Calculated properties

| Formula | System | Theory | Remark | Result |
|---|---|---|---|---|
| Nb substituting for Hf in a TiN(001)/monoclinic HfO2(010)/TiN(001) stack carrying 7.5 extra O atoms per nm² | 3.0 Å from the electrode's outer plane at interface 1, at a site bonded to 7 O, 9.4×10¹³ per cm² | DFT-PBEsol | one site in one model; not checked against measurements | formation energy at the electrode's Fermi level (against bcc Nb and hcp Hf) 1.98 eV |
| F interstitial defect in a-HfO2/a-SiO2 sandwiched by two TiN(001) electrodes with 1.7 excess O/nm² | 11.1 Å from the electrode's outer plane at interface 1 (with the amorphous HfO2) and 1.1 Å from the boundary between the oxides, in the amorphous HfO2, 8.6×10¹³ per cm² | DFT-HSE06 | one site in one model; includes a wider rearrangement of the stack; only one void was searched; not checked against measurements | formation energy at the metal gate Fermi level, chemical potential from F2 molecules -3.96 eV |
| Hf on Mo's site in a stack of monoclinic HfO2(010) between Mo(110) electrodes with 5.6 more O per nm² | in the electrode's outer plane at interface 1, at a site bonded to 9 Mo + 2 O, 9.4×10¹³ per cm² | DFT-r2SCAN | one site in one model; not checked against measurements | formation energy at the electrode's Fermi level (against hcp Hf and bcc Mo) -1.85 eV |